* pseudomorphic Rh on clean MgO(100), 3 ML film: r2SCAN+rVV10 electron work function 4.92 eV, closest film–substrate contact to O, first film layer 2.22 Å, q_Bader per atom (first layer) -0.15 e, magnitude of the topmost atomic layer's Hirshfeld magnetic moment per atom (spin only) 0.15 μB, surface-layer d-band centre with respect to the Fermi level -1.55 eV
* Ag adatom on free-standing graphene with a divacancy having 4 edge C atoms substituted by O, adsorption configuration, supercell of 70 atoms excluding the adatom: r2SCAN+rVV10 WF, atom side 4.27 eV
* layer of SiH adsorbed on the scandium/silicon-terminated (010) facet of ScSi (indexed with c < a < b), surface cell area 1.16 nm²: rev-vdW-DF2 work function at a coverage of 6.9 per nm² 4.59 eV, average Bader charge per adsorbate at a coverage of 6.9 nm⁻² -0.39 e, work function at a coverage of 8.6 per nm² 4.68 eV, average Bader charge per adsorbate at a coverage of 8.6 nm⁻² -0.35 e, work function at a coverage of 10.3 per nm² 4.75 eV, average Bader charge per adsorbate at a coverage of 10.3 nm⁻² -0.33 e
* bare Cu(111), full inhibitor layer of ethanethiol (bound by EtSH → C2H5S* + ½ H2), 1.48 nm² cell, 6.1 molecules per nm²: r2SCAN+rVV10 workfunction 3.17 eV
* Zr(0001) substrate with a pseudomorphic Ir coating, coverage of 1 monolayer: r2SCAN+rVV10 (remark: the slab's magnetism may be an artefact) electron work function 4.35 eV, closest film–substrate contact to Zr, first film layer 2.56 Å, magnitude of the topmost atomic layer's Hirshfeld magnetic moment per atom (spin only) 0.07 μB, surface-layer d-band centre with respect to the Fermi level -1.65 eV
* pseudomorphic V on clean MgO(100), 2 ML film: r2SCAN+rVV10 electron work function 3.38 eV, closest film–substrate contact to O, first film layer 2.16 Å, q_Bader per atom (first layer) 0.05 e, magnitude of the topmost atomic layer's Hirshfeld magnetic moment per atom (spin only) 2.08 μB, surface-layer d-band centre with respect to the Fermi level 0.78 eV
* an adlayer of atomic P on Ir(111), 1.03 nm² cell: rev-vdW-DF2 work function at a coverage of 1.0 per nm² 5.65 eV, average Bader charge per adsorbate at a coverage of 1.0 nm⁻² 0.22 e, work function at a coverage of 3.9 per nm² 5.41 eV, average Bader charge per adsorbate at a coverage of 3.9 nm⁻² 0.21 e, work function at a coverage of 5.8 per nm² 5.32 eV, average Bader charge per adsorbate at a coverage of 5.8 nm⁻² 0.22 e
* adlayer of CuCp on Al-terminated θ-CuAl2(001), surface cell area 1.83 nm²: rev-vdW-DF2 (remark: the surface itself rearranges) work function at a coverage of 3.8 per nm² 4.29 eV, average Bader charge per adsorbate at a coverage of 3.8 nm⁻² -1.18 e, work function at a coverage of 4.4 per nm² 4.58 eV, average Bader charge per adsorbate at a coverage of 4.4 nm⁻² -1.24 e, work function at a coverage of 4.9 per nm² 4.78 eV, average Bader charge per adsorbate at a coverage of 4.9 nm⁻² -1.27 e